compound; space group; experiment; method; result
cubic PrIrSi; P2₁3; -; PBE; "calculated density 9.21 g cm⁻³; energy relative to competing phases -13 meV/atom; Fermi-level density of states 0.31 per eV per atom"
tetragonal Fe₂Co₄AlSi; P4/mmm; Co2FeAl0.5Si0.5 (alloy, Heusler, Fm-3m): saturation moment per atom = 1.38 μB (epitaxial film, SQUID magnetometry); PBE; net spin moment 1.34 μB/atom